Computed values

low-cristobalite SiO2(101) carrying 4.9 single silanol (≡Si–OH) sites per nm², etch step (*O)2SiF2 + PF5(g) → (*O)SiF3 + *OPF4 (PF5 breaking the Si-O back bond; once the site has reacted with 1 HF), 1.63 nm² surface cell
functional: rev-vdW-DF2//r2SCAN+rVV10
remark: r2SCAN+rVV10 missed its lab check on barriers; a barrierless path may exist
activation energy from the adsorbed state: 1.55 eV
transition-state energy relative to the separated reactants: 1.30 eV
activation energy of the reverse reaction: 0.85 eV
overall Ea (max. rise from any state to a later state): 1.55 eV

amorphous TiO2 film surface with an areal OH density of 4.1/nm², reaction MoO2(acac)2 → MoO2(acac)* + acac* (MoO2(acac)2 = bis(acetylacetonato)dioxomolybdenum), 1.46 nm² supercell
functional: optB88-vdW//r2SCAN+rVV10
remark: r2SCAN+rVV10 missed its lab check on barriers; a higher saddle may lie on the way; an unconfirmed saddle; one patch of a glass that a learned potential made
transition-state energy relative to the separated reactants: -1.16 eV

periodic bulk crystal of CaF2 in Fm-3m, etch reaction CaF2(s) + 2 Hhfac(g) → Ca(hfac)2(g) + 2 HF(g)
functional: HSE06-D3(BJ)//r2SCAN+rVV10
remark: only r2SCAN+rVV10 has a lab check's verdict
overall reaction energy, normalized per atom removed: 2.81 eV

pair of neutral Mg and Pd atoms in vacuum, pair energy minus the sum of the isolated-atom energies, lowest state found
functional: scalar-relativistic ωB97M-V
remark: not checked against measurements
interatomic potential at 1.8 Å: 1.188 eV
interatomic potential at 2 Å: -0.463 eV
interatomic potential at 2.2 Å: -1.055 eV

gaseous SiH2MeCl, name: chloro(methyl)silane
functional: ωB97M-V//ωB97X-D3(BJ)
remark: not checked against measurements; the ion is at best metastable
negative-ion vertical detachment energy: 1.67 eV

isolated W atom on a suspended pristine 1H-MoTe2 monolayer
functional: r2SCAN+rVV10
remark: not checked against measurements; a trap on the path costs more to leave; assumes that the spin changes freely
trans-sheet penetration energy barrier measured from the as-landed position: 0.37 eV

dissociation of Rh(acac)3* into Rh(acac)2* and acac* on Rh(111) with 5.1 preadsorbed H atoms per nm², 1.57 nm² cell, acac: acetylacetonate
functional: harmonic transition-state theory on rev-vdW-DF2
remark: this method missed its lab check on clean surfaces' barriers; DFT didn't follow the whole path; may be too fast, as any rise to the separated fragments isn't counted
log10 of the forward rate constant in s⁻¹ at 200 °C: 3.2
log10 of the forward rate constant in s⁻¹ at 300 °C: 5.0
log10 of the forward rate constant in s⁻¹ at 400 °C: 6.3

wurtzite Zn0.67Mg0.33O with 8.33% Li on the cation sublattice compensated by V_O on 4.17% of O sites, cell and ions relaxed to zero stress, one Zn28Mg16Li4O46 SQS cell, single ferroelectric domain
functional: DFT (LDA)
remark: not checked against measurements
second-order elastic constant C11: 181 GPa
second-order elastic constant C12: 108 GPa
second-order elastic constant C13: 96 GPa
second-order elastic constant C33: 170 GPa
second-order elastic constant C44: 38 GPa

Hf0.5Zr0.5O2:(Y,Ta) in the polar Pca2₁ phase, on 6.25% and 6.25% of cation sites respectively, (001) film, -2% biaxial strain, one Hf14Zr14Y2Ta2O64 SQS
functional: r2SCAN+rVV10
average Bader charge per Y atom: 2.24 e
average Bader charge per Hf atom: 2.72 e
average Bader charge per Zr atom: 2.69 e
average Bader charge per Ta atom: 3.04 e
average Bader charge per O atom: -1.35 e

HCl-adsorbed Si(100) (θ = 5.1 HCl/nm², clean starting surface: p(2×2), buckled dimers), removal of one surface atom as SiCl4(g), 1.18 nm² surface cell
functional: r2SCAN+rVV10
remark: not checked against measurements; a rebuilt layer, which a real surface needn't reach; an upper bound
E_rem, lowest value among the sites found, any ligands sourced from the surface: 4.13 eV

gaseous HfMeF, name: fluoro(methyl)hafnium
functional: B2GP-PLYP-D3(BJ)//ωB97X-D3(BJ)
remark: not checked against measurements
negative-ion vertical detachment energy: 0.66 eV

wurtzite GaN in P63mc, Fe on Ga's site, charge -1, spin 2, about Cs symmetry, nucleus: Ga with 4 N at 1.91 to 1.97 Å, 3.18 Å from the atom with the most spin, mean of 2 alike
functional: DD-PBE0 on HSE06 geometries
remark: the isotropic part lacks core polarization
Fermi contact term for ⁶⁹Ga: 4.18 MHz
⁶⁹Ga anisotropic hyperfine parameter b (A∥ = a + 2b): 0.63 MHz

bare W(110) surface, MoCl5 adsorbed on a full inhibitor layer of ethanethiol (bound by EtSH → C2H5S* + ½ H2; 6.1 per nm²), less one molecule per cell,, 10 Pa gas pressure, 1.48 nm² cell
functional: transition-state theory on optB88-vdW//r2SCAN+rVV10
remark: not checked against measurements; the inhibitors move aside, over an unknown barrier; with estimated vibrations
base-10 logarithm of the equilibrium fractional coverage of the intact adsorbate at 400 °C, without reactions: 0.0

gas-phase ion-pair dissociation e⁻ + SbCl2Br → SbClBr⁺ + Cl⁻ + e⁻
functional: B2GP-PLYP-D3(BJ)//ωB97X-D3(BJ)
remark: not checked against measurements
Eth (thermochemical, 0 K): 7.94 eV

tungsten silicide in I4/mmm, W diffusion via vacancies, self-diffusion, chemical potentials bounded by the elemental phases or spontaneous vacancy formation, competing compounds not considered
functional: PBEsol on r2SCAN geometries
remark: the same calculation in r2SCAN missed its lab check; may not be converged with the cell's size; a structure wasn't relaxed in its final electronic state; diffusion in real samples may be far faster
W-rich activation energy for diffusion via equilibrium vacancies: 10.14 eV
Si-rich activation energy for diffusion via equilibrium vacancies: 8.80 eV

β-trisilicon tetranitride in P6_3/m, Zn(Si), q = -2, defect density 1×10²⁰ cm⁻³, without phonon-carrier scattering, orientational average
functional: r2SCAN + T-matrix and Boltzmann transport
remark: this method missed its lab check on dopants that give free carriers; the defect's scattering is probably a little low; may not be converged in the phonon mesh; this method makes the pure crystal's conductivity far too high
phonon thermal conductivity at 300 K with defect-induced force-constant changes but no mass difference: 105 W/(m K)